DFT results

MnRuPt6 (space group C2/m) / DFT-r2SCAN / Fermi-level density of states g(E_F) in the presence of SOC 1.01 per eV per atom / cohesive energy with SOC 5.23 eV atom⁻¹
NiCu2O4 (space group No. 15) / r2SCAN+U / calculated band gap E_g 0.58 eV